DFT results

According to rev-vdW-DF2, the surface reaction AlH(Me-amd)(ads) → AlH(ads) + Me-amd(ads) on Al/Rh-terminated RhAl(110) (Me-amd: N,N'-dimethylacetamidinate) (remark: a much lower path may exist; DFT didn't follow the whole path) has an Al-N separation at the saddle point for the dissociating bond of 2.32 Å, a TS imaginary mode frequency with a frozen slab (absolute value) of 91 cm^-1, a q_Bader(ads) at the TS of -0.14 e and a zero-point energy contribution to the forward activation barrier of 0.00 eV. According to rev-vdW-DF2, the surface step Al(Me-amd)(CH3)2* → Al(CH3)2* + Me-amd* on the Al/Ni-terminated NiAl(110) surface (Me-amd: N,N'-dimethylacetamidinate) has an Al-N separation at the saddle point for the dissociating bond of 2.99 Å, a TS imaginary mode frequency with a frozen slab (absolute value) of 50 cm^-1, a q_Bader(ads) at the TS of -0.20 e and a zero-point energy contribution to the forward activation barrier of -0.04 eV. At the rev-vdW-DF2 level, Al–ligand bond scission on Al-terminated Al3Ti(110) (Al(N(CH3)2)(CH3)* → Al(CH3)* + N(CH3)2*) shows an Al-N separation at the saddle point for the dissociating bond of 3.08 Å, a TS imaginary mode frequency with a frozen slab (absolute value) of 116 cm^-1, a q_Bader(ads) at the TS of -0.80 e and a zero-point energy contribution to the forward activation barrier of -0.04 eV. At the rev-vdW-DF2 level, the reaction Al(CH3CH(CH2)CH3)2(Me-amd)* → Al(CH3CH(CH2)CH3)2* + Me-amd* on Al/Ir-terminated IrAl(110) (Me-amd: N,N'-dimethylacetamidinate) (remark: the saddle has no imaginary mode on a rigid slab) shows an Al-N separation at the saddle point for the dissociating bond of 3.56 Å, a q_Bader(ads) at the TS of 0.06 e and a zero-point energy contribution to the forward activation barrier of -0.03 eV. At the rev-vdW-DF2 level, the reaction Al(Me-amd)Cl* → AlCl* + Me-amd* on Al-terminated RuAl(100) (Me-amd: N,N'-dimethylacetamidinate) shows an Al-N separation at the saddle point for the dissociating bond of 2.79 Å, a TS imaginary mode frequency with a frozen slab (absolute value) of 77 cm^-1, a q_Bader(ads) at the TS of -1.34 e and a zero-point energy contribution to the forward activation barrier of 0.01 eV. At the rev-vdW-DF2 level, the surface step Al(Me-amd)(CH3)* → Al(CH3)* + Me-amd* on the Al/Co-terminated CoAl(110) surface (Me-amd: N,N'-dimethylacetamidinate) shows an Al-N separation at the saddle point for the dissociating bond of 2.65 Å, a TS imaginary mode frequency with a frozen slab (absolute value) of 32 cm^-1, a q_Bader(ads) at the TS of 0.18 e and a zero-point energy contribution to the forward activation barrier of 0.00 eV.